At the LDA on r²SCAN+rVV10 geometries level, a freestanding Hf0.5Zr0.5O2 membrane with (101) faces and 8 cation layers, derived from the polar oIII polymorph (Pca2_1) (polar axis c, Hf and Zr in alternate planes, with 3 NH3 taken up on each face per 37 Å² cell) (remark: not checked against measurements) shows an energy of the crystal that it was cut from relative to the bulk monoclinic (P21/c) phase of 43.3 meV per cation.
According to one-shot HSE06 on r²SCAN+rVV10 orbitals and geometries, an isolated HfO2(111) slab of 5 cation planes constructed from the rhombohedral R3 phase (indexed on a 5.1 × 5.1 × 5.1 Å cell, with 2 × (O replaced by 2 F) on each face per 44 Å² cell, faces named by its polarization as cut) (remark: not checked against measurements) has an energy of the crystal that it was cut from relative to the bulk monoclinic (P21/c) phase of 211.0 meV per cation.